First-principles data

| Compound | Symmetry | System | Method | Result |
|---|---|---|---|---|
| EuMg2Ag4 | I4/mmm, #139 | - | HSE06 | density of states N(E) averaged over approximately EF ± 0.2 eV 0.226 states/eV per atom; spin polarization P close to the Fermi level 8.41 %; largest atomic spin magnetic moment 6.717 μ_B |
| palladium monotelluride | P63mc, #186 | - | WC | density of states N(E) averaged over approximately EF ± 0.2 eV 0.854 states/eV per atom; average band velocity magnitude at EF 5.324 10⁵ m/s |
| FePd2Ni | P2/m, #10 | - | AM05 | density of states N(E) averaged over approximately EF ± 0.2 eV 0.977 states/eV per atom; average band velocity magnitude at EF 3.034 10⁵ m/s; spin polarization P close to the Fermi level -69.46 %; largest atomic spin magnetic moment 3.071 μ_B |
| Y4BiSbS4 | P4/mmm, #123 | - | HSE06 | density of states N(E) averaged over approximately EF ± 0.2 eV 0.403 states/eV per atom |
| Mg2ZrRh4Ge | P4/mmm, #123 | - | SOGGA | density of states N(E) averaged over approximately EF ± 0.2 eV 0.268 states/eV per atom |
| Tl2Cu2SnSe4 | C2/m, #12 | - | mBEEF | density of states N(E) averaged over approximately EF ± 0.2 eV 0.238 states/eV per atom |
| MgCoSn2 | Cmcm | on the lattice of MgIrSn2 | revTPSS | density of states N(E) averaged over approximately EF ± 0.2 eV 0.431 states/eV per atom |
| BaMg2LaCu | P4/mmm, #123 | - | AM05 | density of states N(E) averaged over approximately EF ± 0.2 eV 0.995 states/eV per atom |
| simple cubic elemental bismuth | Pm-3m, #221 | - | LDA (VWN) | density of states N(E) averaged over approximately EF ± 0.2 eV 0.552 states/eV per atom; average band velocity magnitude at EF 16.87 10⁵ m/s |
| DyFe3B2 | P6/mmm, #191 | - | PBEsol+SOC | density of states N(E) averaged over approximately EF ± 0.2 eV 1.502 states/eV per atom; largest atomic spin magnetic moment 4.606 μ_B; largest single-atom μ_orb (magnitude) 2.325 μ_B |
| NbCu3Al | Cmcm, #63 | uniaxial strain ε = +1.5% along [001] | r²SCAN | density of states N(E) averaged over approximately EF ± 0.2 eV 0.430 states/eV per atom; E_strain 0.928 meV/atom; axial stress under uniaxial loading (tensile positive) 1.537 GPa |
| WV4 | I4/m | on the lattice of WCr4 | r²SCAN | density of states N(E) averaged over approximately EF ± 0.2 eV 1.148 states/eV per atom |
| La3AuN3 | P4/mmm, #123 | uniaxial strain ε = +0.75% along [100] | r²SCAN | density of states N(E) averaged over approximately EF ± 0.2 eV 0.255 states/eV per atom; E_strain 0.499 meV/atom; axial stress under uniaxial loading (tensile positive) 1.175 GPa |
| PdNi5B2 | Immm, #71 | - | LDA | density of states N(E) averaged over approximately EF ± 0.2 eV 0.553 states/eV per atom |
| BaSr2ZnSb2O | I4mm, #107 | - | r²SCAN | density of states N(E) averaged over approximately EF ± 0.2 eV 0.356 states/eV per atom |
| NbRu4Mo | C2/m | - | LDA | density of states N(E) averaged over approximately EF ± 0.2 eV 1.230 states/eV per atom |
| MoPt4Ni3 | I4/mmm | at 6 GPa | r²SCAN | density of states N(E) averaged over approximately EF ± 0.2 eV 1.241 states/eV per atom |
| Co2ZrSi2 | I4/mmm, #139 | - | LDA | density of states N(E) averaged over approximately EF ± 0.2 eV 0.493 states/eV per atom |
| Sn3Te4 | R-3m, #166 | -0.75% (0001) biaxial strain | LAK | density of states N(E) averaged over approximately EF ± 0.2 eV 0.189 states/eV per atom |
| HfNiAgAl | F-43m, #216 | - | PBEsol | density of states N(E) averaged over approximately EF ± 0.2 eV 0.476 states/eV per atom; average band velocity magnitude at EF 3.116 10⁵ m/s |
| Mo2AlN | P63/mmc | - | r²SCAN | density of states N(E) averaged over approximately EF ± 0.2 eV 0.657 states/eV per atom |
| platinous sulfide | P63mc, #186 | - | PBEsol | density of states N(E) averaged over approximately EF ± 0.2 eV 0.675 states/eV per atom; average band velocity magnitude at EF 4.358 10⁵ m/s; energy relative to the P42/mmc phase 432.0 meV/atom |
| CdHg2ZnO4 | Cmmm, #65 | - | SCAN | density of states N(E) averaged over approximately EF ± 0.2 eV 0.148 states/eV per atom |
| Ta3Ni4 | I4/mmm, #139 | uniaxial strain ε = +1% along [100] | TM | density of states N(E) averaged over approximately EF ± 0.2 eV 0.505 states/eV per atom |
| NbRuCoPt | Pmmm, #47 | -1.5% (001) biaxial strain | WC | density of states N(E) averaged over approximately EF ± 0.2 eV 0.647 states/eV per atom; average band velocity magnitude at EF 4.153 10⁵ m/s |
| Lu2BiO2 | I4/mmm, #139 | at p = 4 GPa | MS-PBEl | density of states N(E) averaged over approximately EF ± 0.2 eV 0.106 states/eV per atom |
| Ti2Sn | P63/mmc | - | AM05 | density of states N(E) averaged over approximately EF ± 0.2 eV 0.609 states/eV per atom |
| Ir3Ni | P4/mmm, #123 | same cell size and shape as Pt3Ni | vdW-DF-cx | density of states N(E) averaged over approximately EF ± 0.2 eV 1.299 states/eV per atom; average band velocity magnitude at EF 3.668 10⁵ m/s |
| Ru2AgCu5 | P3m1 | +3% uniaxial strain along [0001] | PBEsol | density of states N(E) averaged over approximately EF ± 0.2 eV 0.798 states/eV per atom; E_strain 7.813 meV/atom; axial stress under uniaxial loading (tensile positive) 6.641 GPa |
| YCo2As2 | I4/mmm, #139 | - | PBEsol+SOC | density of states N(E) averaged over approximately EF ± 0.2 eV 0.477 states/eV per atom; largest atomic spin magnetic moment 0.697 μ_B; largest single-atom μ_orb (magnitude) 0.044 μ_B |
| niobium(IV) telluride | Fmm2, #42 | - | SCAN+rVV10 | density of states N(E) averaged over approximately EF ± 0.2 eV 0.886 states/eV per atom; average band velocity magnitude at EF 2.694 10⁵ m/s |
| IrCoRhAl4 | Amm2 | +2% biaxial strain in the (001) plane | PBEsol | density of states N(E) averaged over approximately EF ± 0.2 eV 0.470 states/eV per atom; E_strain 11.68 meV/atom; average in-plane normal stress (+ tensile, − compressive) 6.316 GPa |